Simulation summary

Calculations on rhombohedral AgAsO<sub>3</sub> (#148) with HSE yield a N<sub>v</sub>*K* (electrons, HSE06) of 1, a HSE06 electron effective mass along the lightest direction of 0.29 m0, a largest principal electron effective mass (HSE06) of 0.31 m0, an assured N<sub>v</sub>*K* for electrons (HSE06) of 1, an assured electron density-of-states effective mass (HSE06) of 0.30 m0 and a minimum direct CB1–CB2 splitting near the CBM (HSE06, up to 5 eV) of 3.85 eV.

Calculations on the (10-14) face of rhombohedral Al<sub>12</sub>Sr<sub>7</sub>RaO<sub>24</sub>Se<sub>2</sub> (#160) with r²SCAN yield an E<sub>surf</sub> of 1.31 J/m².